DFT results

MgVSiO₄ in Imma / HSE06 hybrid DFT / calculated smallest direct gap 4.10 eV
BeIn4Ga2F8 in I-4m2 / HSE06 hybrid DFT / calculated smallest direct gap 1.95 eV / calculated Eg (with SOC) 1.87 eV
Tl₂Ge₂O₇ in P4₁2₁2 / HSE06 hybrid DFT / calculated smallest direct gap 2.04 eV / calculated Eg (with SOC) 1.91 eV